DFT results

At the r2SCAN level, the (1 0 0) face of In2GaSb3 (Imm2) (thickness t = 9.0 Å) shows a calculated smallest direct gap of 1.013 eV.
According to PBEsol, W substituting for Re in CsReO4 (Fddd) (1 in 4) has a total spin moment per cell of 1 Bohr magnetons and a largest local magnetic moment (spin contribution) of 0.197 Bohr magnetons.
According to SevenNet-l3i5 (machine-learned potential), Mg5AlZn2 (Amm2) has a formation energy per atom of 0.0 eV/atom.
At the LDA level, CoPtGeSi (P2_1) (remark: doubtful: it includes the strain energy of another functional's geometry) shows a formation energy per atom of -0.3 eV/atom.
At the PBE level, the (0 0 1) face of ZrSi2-type HfSi2 (thickness t = 9.1 Å) shows a work function Φ of 4.3 eV. Measurements on HfSi2 (Cmcm) find a work function of 4.51 eV (298 K).
At the PBEsol level, neutral interstitial oxygen in Rb2O6IBr (R3m) (pure-element reservoirs, 30-atom supercell) shows a ΔE_f of 1.4 eV.
At the PET-OMat-S+D3(BJ) (machine-learned potential) level, the (11-20) surface of Cd4HgS5 (R3m) (4.2 Å film) shows a surface energy γ of 0.4 J/m².
At the PBEsol level, InGaBP3 (P3m1) (remark: without LO-TO splitting) shows a highest optical phonon frequency at Γ of 722 1/cm.
At the PBE level, the (110) surface of TiFeB2 (Pmn21) (8.0 Å film) (remark: not the ground state) shows a mean NN distance of 1.957 Å, a height difference between the highest and lowest nuclei in the film of 7.026 Å and a smallest interatomic separation of 1.747 Å.
At the PBE level, the (0 0 1) face of LaNbO4 (I4_1/a) (thickness t = 11.5 Å) shows an IP of 6.9 eV.
According to PBEsol, an indium-for-cadmium substitution (site 3 of 3) in Cd3ZnS2Se2 (Pm) ((001) biaxial strain ε_∥ = +1.2% (ordered-cell indexing), 8.33% In) has a lattice constant a of 7.156 Å, a unit-cell edge length b of 4.178 Å, a lattice parameter c of 7.241 Å, a ⟨d_NN⟩ (dopant site, 4-fold coordination) of 2.625 Å and a per-atom volume change ΔV/V_0 of 0.472 %.
According to PBE0, Mg2ZnO3 (P-3m1) has a calculated largest eigenvalue gap in the neighborhood of the Fermi level of 5.704 eV and a calculated highest occupied to lowest unoccupied eigenvalue gap of 5.704 eV.
At the PBE level, the (1 1 0) face of MoReS2Te2 (Imm2) (thickness t = 5.1 Å) shows a surface energy γ of 0.4 J/m².
At the PBEsol level, Sn2CdZnO4 (P4/mmm) shows a single-crystal elastic constant C33 of 190.7 GPa, a single-crystal elastic constant C44 of 34.44 GPa and a maximum phonon frequency at Γ (simulation cell) of 271.9 1/cm.
At the PBEsol level, the (0 1 0) face of CoFe (Cmmm) (thickness t = 10.0 Å) shows a work function Φ of 5.1 eV.
At the PBE level, the (0001) face of hcp Cu (thickness t = 10.5 Å) shows a calculated band gap E_g of 0.0 eV. When bulk Cu (phase not stated) is measured, the band gap is 0 eV (a metal, no gap).